An O atom (bonded to 1 In, 2 Ga and 1 Zn; 2.84 Å from the defect) at interstitial H (charge +1; as a hydroxyl; nearest metals Zn at 2.3 Å, Zn at 2.4 Å, Ga at 2.4 Å, Ga at 2.5 Å and In at 3.0 Å) in amorphous phase of In-Ga-Zn-O with 2:3:1 cation stoichiometry was studied in HSE06 on r2SCAN geometries (remark: such values missed their lab check; a learned potential made the glass), where its ¹⁷O C_Q equals -2.69 MHz.

Within HSE06 on r2SCAN geometries, an O atom (bonded to 2 In and 1 Ga at 1.83 to 2.12 Å) in amorphous In-Ga oxide (In:Ga = 1:1) (defect-free, quenched sample 6) (remark: such values missed their lab check; a learned potential made the glass) is found to have a ¹⁷O C_Q of -2.22 MHz.

An O atom (bonded to 4 Ga; 2.97 Å from the defect) at interstitial H (charge -1; as H on metal; nearest metals Ga at 1.6 Å, Ga at 2.0 Å, Ga at 2.7 Å, Ga at 2.9 Å and Ga at 2.9 Å) in amorphous form of Ga$_{2}$O$_{3}$ was studied in HSE06 on r2SCAN geometries (remark: such values missed their lab check; a learned potential made the glass; usually not the lowest form at this charge), where its ¹⁷O C_Q equals 1.75 MHz.

Within r2SCAN, an O atom (bonded to 3 Ga at 1.88 to 1.89 Å) (the lower in coupling of 2 such) in a-Ga-Zn-O (cation ratio Ga:Zn = 5:1) (defect-free, quenched sample 6) (remark: such values missed their lab check; a learned potential made the glass) is found to have a ¹⁷O C_Q of 5.66 MHz and an electric field gradient asymmetry parameter of 0.17.

Within LAK on r2SCAN geometries, an O atom (bonded to 3 In; to 4 In without the defect; 2.59 Å from the defect) at an O vacancy (charge +2; the missing O was bonded to 2 In and 1 Zn; nearest metals Zn at 2.1 Å, In at 2.5 Å, In at 2.5 Å, Zn at 2.6 Å and In at 3.4 Å) in a-In-Zn-O (cation ratio In:Zn = 5:1) (remark: such values missed their lab check; a learned potential made the glass) is found to have a ¹⁷O C_Q of 4.80 MHz.

An O atom (bonded to 2 Ga and 2 Zn at 1.89 to 2.50 Å) in amorphous phase of In-Ga-Zn-O with 1:3:6 cation stoichiometry (defect-free, quenched sample 6) was studied in r2SCAN (remark: such values missed their lab check; a learned potential made the glass), where its ¹⁷O C_Q equals -2.65 MHz and its electric field gradient asymmetry parameter equals 0.64.

An O atom (bonded to 3 In and 1 Ga at 1.95 to 2.26 Å) in amorphous In-Ga-Zn oxide (In:Ga:Zn = 2:1:1) (defect-free, quenched sample 8) was studied in HSE06 on r2SCAN geometries (remark: such values missed their lab check; a learned potential made the glass; the sign means little, as η is near 1), where its ¹⁷O C_Q equals -2.04 MHz.

Within r2SCAN, an O atom (bonded to 4 Zn; 3.28 Å from the defect) at an O vacancy holding one H (charge +1; as H on metal; the missing O was bonded to 1 In and 3 Zn; nearest metals Zn at 2.0 Å, Zn at 2.2 Å, In at 2.6 Å, Zn at 2.7 Å and Zn at 3.2 Å) in amorphous In-Zn oxide (In:Zn = 1:5) (remark: such values missed their lab check; a learned potential made the glass) is found to have a ¹⁷O C_Q of 3.66 MHz and an electric field gradient asymmetry parameter of 0.24.

Within r2SCAN, an O atom (neighbours In at 2.10 Å (which has 4 O), In at 2.11 Å (5 O), In at 2.17 Å (5 O); 1.89 Å from the defect) at an O vacancy (charge +2; the missing O was bonded to 2 In and 1 Zn; nearest metals In at 2.4 Å, Zn at 2.6 Å, In at 2.8 Å, In at 3.0 Å and In at 3.1 Å) in amorphous In-Zn oxide (In:Zn = 2:1) (remark: such values missed their lab check; a learned potential made the glass) is found to have a ¹⁷O C_Q of 3.66 MHz and an electric field gradient asymmetry parameter of 0.64.

Within LAK on r2SCAN geometries, an O atom (bonded to 2 Ga and 2 Zn; 2.79 Å from the defect) at interstitial H (charge -1; as H on metal; nearest metals Zn at 1.6 Å, Zn at 1.7 Å, Ga at 2.8 Å, Ga at 3.3 Å and Zn at 3.4 Å) in a-Ga-Zn-O (cation ratio Ga:Zn = 1:1) (remark: such values missed their lab check; a learned potential made the glass; usually not the lowest form at this charge; includes a lasting rearrangement of the glass) is found to have a ¹⁷O C_Q of 1.77 MHz.

Within LAK on r2SCAN geometries, an O atom (bonded to 1 In and 2 Ga; 2.35 Å from the defect) at an O vacancy holding one H (charge -1; as H on metal; the missing O was bonded to 2 In, 1 Ga and 1 Zn; nearest metals In at 1.7 Å, Ga at 2.0 Å, In at 2.4 Å, Zn at 2.7 Å and Zn at 3.4 Å) in amorphous InGaZnO4 of low density (4.75 g/cm³) (remark: such values missed their lab check; a learned potential made the glass; it may ionize in a larger cell; metals trap two of the electrons, and in HSE06 such forms are almost never as stable as charge +1) is found to have a ¹⁷O C_Q of -5.47 MHz.

An O atom (bonded to 3 In and 1 Zn; 3.85 Å from the defect) at an O vacancy holding two H (charge +2; as one H on metal and a hydroxyl; the missing O was bonded to 1 In and 3 Zn; nearest metals Zn at 1.7 Å, In at 1.9 Å, Zn at 2.2 Å, Zn at 2.7 Å and In at 3.3 Å) in amorphous In-Zn oxide (In:Zn = 1:2) was studied in r2SCAN (remark: such values missed their lab check; a learned potential made the glass), where its ¹⁷O C_Q equals 1.36 MHz and its electric field gradient asymmetry parameter equals 0.88.

Within LAK on r2SCAN geometries, an O atom (bonded to 4 In; 1.86 Å from the defect) at an O vacancy (charge +2; the missing O was bonded to 3 In and 1 Ga; nearest metals In at 2.0 Å, In at 2.0 Å, Ga at 2.2 Å, In at 2.6 Å and Ga at 3.7 Å) in a-In-Ga-O (cation ratio In:Ga = 3:1) (remark: such values missed their lab check; a learned potential made the glass) is found to have a ¹⁷O C_Q of 2.06 MHz.

An O atom (bonded to 2 In and 1 Ga; 2.43 Å from the defect) at an O vacancy holding one H (charge -1; as H on metal; the missing O was bonded to 2 In and 1 Ga; nearest metals In at 1.9 Å, In at 1.9 Å, Ga at 1.9 Å, In at 3.3 Å and Ga at 3.5 Å) in amorphous In-Ga oxide (In:Ga = 1:2) was studied in r2SCAN (remark: such values missed their lab check; a learned potential made the glass; metals trap two of the electrons, and in HSE06 such forms are almost never as stable as charge +1), where its ¹⁷O C_Q equals 4.17 MHz and its electric field gradient asymmetry parameter equals 0.13.

An O atom (bonded to 2 In and 1 Ga at 1.82 to 2.19 Å) in amorphous In-Ga-Zn oxide (In:Ga:Zn = 3:2:1) (defect-free, quenched sample 8) was studied in r2SCAN (remark: such values missed their lab check; a learned potential made the glass), where its ¹⁷O C_Q equals 5.75 MHz and its electric field gradient asymmetry parameter equals 0.23.

Within HSE06 on r2SCAN geometries, an O atom (bonded to 2 In and 1 Zn; 2.50 Å from the defect) at interstitial H (charge +1; as a hydroxyl; nearest metals Zn at 2.3 Å, Ga at 2.5 Å, In at 2.6 Å, In at 3.4 Å and In at 3.4 Å) in amorphous phase of In-Ga-Zn-O with 4:1:1 cation stoichiometry (remark: such values missed their lab check; a learned potential made the glass; includes a lasting rearrangement of the glass) is found to have a ¹⁷O C_Q of 3.87 MHz.

Within HSE06 on r2SCAN geometries, an O atom (bonded to 1 Ga and 2 Zn; 2.88 Å from the defect) at interstitial H (charge -1; as H on metal; nearest metals Zn at 1.6 Å, Zn at 1.7 Å, Zn at 3.1 Å, Zn at 3.5 Å and Ga at 3.5 Å) in a-Ga-Zn-O (cation ratio Ga:Zn = 1:5) (remark: such values missed their lab check; a learned potential made the glass; usually not the lowest form at this charge; includes a lasting rearrangement of the glass) is found to have a ¹⁷O C_Q of 5.72 MHz.

Within HSE06 on r2SCAN geometries, an O atom (bonded to 2 Ga and 1 Zn; 2.95 Å from the defect) at an O vacancy holding one H (charge -1; as H on metal; the missing O was bonded to 3 Ga; nearest metals Ga at 1.6 Å, Ga at 1.7 Å, Ga at 2.2 Å, Zn at 3.3 Å and Ga at 3.5 Å) in a-Ga-Zn-O (cation ratio Ga:Zn = 2:1) (remark: such values missed their lab check; a learned potential made the glass; metals trap two of the electrons; the sign means little, as η is near 1) is found to have a ¹⁷O C_Q of 5.76 MHz.

An O atom (bonded to 4 Zn at 1.93 to 2.10 Å) in amorphous phase of In-Ga-Zn-O with 1:1:4 cation stoichiometry (defect-free, quenched sample 5) was studied in r2SCAN (remark: such values missed their lab check; a learned potential made the glass), where its ¹⁷O C_Q equals 2.57 MHz and its electric field gradient asymmetry parameter equals 0.74.

An O atom (neighbours In at 2.20 Å (which has 6 O), In at 2.25 Å (6 O), In at 2.34 Å (6 O), In at 2.44 Å (4 O); 3.35 Å from the defect) at an O vacancy holding one H (charge -1; as H on metal; the missing O was bonded to 4 In; nearest metals In at 2.2 Å, In at 2.3 Å, In at 2.5 Å, In at 2.6 Å and Ga at 3.5 Å) in amorphous In-Ga-Zn oxide (In:Ga:Zn = 3:1:1) was studied in HSE06 on r2SCAN geometries (remark: such values missed their lab check; a learned potential made the glass; it may ionize in a larger cell; metals trap two of the electrons, and in HSE06 such forms are almost never as stable as charge +1; the sign means little, as η is near 1), where its ¹⁷O C_Q equals 2.76 MHz and its electric field gradient asymmetry parameter equals 0.82.

An O atom (bonded to 4 In; 3.50 Å from the defect) at an O vacancy with one H 3.8 Å away (charge -1; as H on metal; the missing O was bonded to 3 In; the metals nearest to the vacant site are In at 1.8 Å, In at 1.9 Å, In at 2.2 Å, In at 3.5 Å and In at 3.5 Å) in amorphous In2O3 was studied in r2SCAN (remark: such values missed their lab check; a learned potential made the glass; it may ionize in a larger cell; metals trap two of the electrons, and in HSE06 such forms are almost never as stable as charge +1), where its ¹⁷O C_Q equals -1.96 MHz and its electric field gradient asymmetry parameter equals 0.41.

Within LAK on r2SCAN geometries, an O atom (bonded to 1 In and 2 Ga; 2.48 Å from the defect) at interstitial H (charge -1; as H on metal; nearest metals Ga at 1.5 Å, Ga at 2.6 Å, Ga at 2.7 Å, In at 2.8 Å and Ga at 3.1 Å) in a-In-Ga-O (cation ratio In:Ga = 1:5) (remark: such values missed their lab check; a learned potential made the glass; usually not the lowest form at this charge; includes a lasting rearrangement of the glass; the sign means little, as η is near 1) is found to have a ¹⁷O C_Q of 4.91 MHz.

Within HSE06 on r2SCAN geometries, an O atom (bonded to 4 Zn at 1.96 to 2.08 Å) in amorphous In-Zn oxide (In:Zn = 1:3) (defect-free, quenched sample 6) (remark: such values missed their lab check; a learned potential made the glass) is found to have a ¹⁷O C_Q of 2.04 MHz.

An O atom (bonded to 2 In, 1 Ga and 1 Zn; 3.22 Å from the defect) at an O vacancy (charge +2; the missing O was bonded to 1 Ga and 3 Zn; nearest metals Zn at 1.7 Å, Zn at 2.4 Å, Ga at 2.4 Å, Zn at 3.0 Å and Ga at 3.3 Å) in amorphous phase of In-Ga-Zn-O with 1:1:2 cation stoichiometry was studied in LAK on r2SCAN geometries (remark: such values missed their lab check; a learned potential made the glass; includes a lasting rearrangement of the glass; the sign means little, as η is near 1), where its ¹⁷O C_Q equals 1.82 MHz.